First-principles data

| Crystal | Space group | Method | Remark | Effective mass of electrons [m_e] |
|---|---|---|---|---|
| magnesium telluride (MgTe) | Cmc21, orthorhombic | LDA | - | 0.16 |
| BiSO | I4/mmm, tetragonal | SOGGA | doubtful: the gap is so narrow that the bands may be inverted | 0.32 |